Calculated properties

r²SCAN+rVV10 gives the reaction O-H* + Ru(EtCp)2 → O-Ru(EtCp)* + EtCpH (Ru(EtCp)2 = bis(ethylcyclopentadienyl)ruthenium) at a full inhibitor layer of tris(dimethylamino)(methyl)silane (bound by SiMe(NMe2)3 + H* → SiC5H15N2* + C2H7N; 0.7 per nm²) on amorphous SiO2 with a methylated surface, used as a model of SiOCH, having 2.8 Si-CH3 and 1.4 OH per square nanometer (1.45 nm² supercell) (remark: one patch of a glass that a learned potential made; the slab may have a lower form) a H–C distance between the reacting atoms in the transition state of 1.35 Å, a Ru–O distance between the reacting atoms in the transition state of 2.16 Å, an O–H distance between the reacting atoms in the transition state of 1.27 Å, a smallest of 5 reacting Ru–C interatomic distances at the saddle point of 2.16 Å and a reacting Ru-C distance at the transition state, longest of 5 of 3.00 Å. r²SCAN+rVV10 predicts that the reaction O-H* + Ru(EtCp)2 → O-Ru(EtCp)* + EtCpH (Ru(EtCp)2 = bis(ethylcyclopentadienyl)ruthenium) at a full inhibitor layer of bis(dimethylamino)dimethylsilane (bound by SiMe2(NMe2)2 + H* → SiC4H12N* + C2H7N; 1.8 per nm²), less one molecule per cell, on amorphous Al2O3 surface bearing 7.2 OH groups per nm² (1.11 nm² supercell) (remark: an unconfirmed saddle; one patch of a glass that a learned potential made; the slab has a lower form) has a H–C distance between the reacting atoms in the transition state of 1.12 Å, a Ru–O distance between the reacting atoms in the transition state of 3.00 Å, an O–H distance between the reacting atoms in the transition state of 1.98 Å, a smallest of 5 reacting Ru–C interatomic distances at the saddle point of 2.18 Å and a reacting Ru-C distance at the transition state, longest of 5 of 2.43 Å. r²SCAN+rVV10 gives the reaction N-H* + Ru(EtCp)2 → N-Ru(EtCp)* + EtCpH (Ru(EtCp)2 = bis(ethylcyclopentadienyl)ruthenium) at a full inhibitor layer of CF3COOH (bound by CF3COOH + NH2* → C2O2F3* + NH3; 3.4 per nm²) on a-Si3N4 surface bearing 4.3 NH2 groups and 4.3 NH groups per nm² (1.16 nm² supercell) (remark: one patch of a glass that a learned potential made; the slab has a lower form) a H–C distance between the reacting atoms in the transition state of 1.43 Å, a Ru–N distance between the reacting atoms in the transition state of 2.30 Å, a N–H distance between the reacting atoms in the transition state of 1.29 Å, a smallest of 5 reacting Ru–C interatomic distances at the saddle point of 2.38 Å and a reacting Ru-C distance at the transition state, longest of 5 of 3.69 Å. r²SCAN+rVV10 predicts that the reaction O-H* + Ru(EtCp)2 → O-Ru(EtCp)* + EtCpH (Ru(EtCp)2 = bis(ethylcyclopentadienyl)ruthenium) at a full inhibitor layer of ethanol (bound by EtOH + OH* → C2H5O* + H2O; 5.9 per nm²), less one molecule per cell, on amorphous HfO2 surface bearing 6.7 OH groups per nm² (1.19 nm² supercell) (remark: an unconfirmed saddle; one patch of a glass that a learned potential made) has a H–C distance between the reacting atoms in the transition state of 1.10 Å, a Ru–O distance between the reacting atoms in the transition state of 3.22 Å, an O–H distance between the reacting atoms in the transition state of 2.13 Å, a smallest of 5 reacting Ru–C interatomic distances at the saddle point of 2.17 Å and a reacting Ru-C distance at the transition state, longest of 5 of 2.56 Å. r²SCAN+rVV10 gives the reaction [C5H6O2]H* + Ru(dmpd)2 → [C5H6O2]Ru(dmpd)* + Hdmpd (Ru(dmpd)2 = bis(2,4-dimethylpentadienyl)ruthenium) at a full inhibitor layer of acetylacetone (enol) (bound by Hacac → C5H7O2* + ½ H2; 2.5 per nm²) on Ru (0001), bare (1.57 nm² supercell) a H–C distance between the reacting atoms in the transition state of 1.46 Å, a Ru–O distance between the reacting atoms in the transition state of 2.27 Å, an O–H distance between the reacting atoms in the transition state of 1.17 Å, a smallest of 5 reacting Ru–C interatomic distances at the saddle point of 2.16 Å and a reacting Ru-C distance at the transition state, longest of 5 of 3.56 Å.